Calculated properties

## Ru(0001) on KCl(001) (rock salt structure)
r²SCAN+rVV10 results
remark: this method failed a lab check: a work of adhesion's change between two substrates
work of separation: 0.470 J/m2
adhesion work (no more than twice the surface energy of the metal): 0.467 J/m2
equilibrium wetting angle θ_eq: 149 deg